Compound	Case	Theory	Remark	Result
chlorine-modified α-MoO3(010) (1.5 O/nm² of the bare surface replaced, each by 2 Cl)	1.29 nm² cell	HSE06//r²SCAN+rVV10	a rebuilt layer, which a real surface needn't reach; the slab may be too thin	E_HOMO of the slab's top half (vs. vacuum level) -8.64 eV; conduction band minimum of the slab's upper half relative to vacuum -6.17 eV
amorphous InGaZnO4	Ga atom (bonded to 4 O; to 5 O without the defect; 3.93 Å from the defect) at an O vacancy with one H 2.3 Å away (charge -1; as H on metal; the missing O was bonded to 3 In and 1 Ga; the metals nearest to the vacant site are In at 1.9 Å, In at 1.9 Å, Ga at 2.1 Å, In at 2.6 Å and Ga at 3.6 Å)	DFT (r2SCAN)	such values missed their lab check; a learned potential made the glass; it may ionize in a larger cell; metals trap two of the electrons, and in HSE06 such forms are almost never as stable as charge +1	⁷¹Ga quadrupolar coupling constant C_Q 19.6 MHz; asymmetry parameter η of the electric field gradient tensor 0.09